{"compound": "clean (110) surface of InP", "system": "surface In atom (bonded to 3 P, and to F of the adsorbate; 0.3 Å below the adsorbate-free surface's top heavy atom) beside reacted ClF3 (split into Cl (on In and P), 2 × F (on In) and F (on P)), coverage 0.68 per nm²", "method": "r2SCAN+rVV10", "remark": "other products may be lower", "shortest bond length In-P [Å]": 2.51, "longest bond length In-P [Å]": 2.63, "bond length In-F (to the adsorbate) [Å]": 2.14}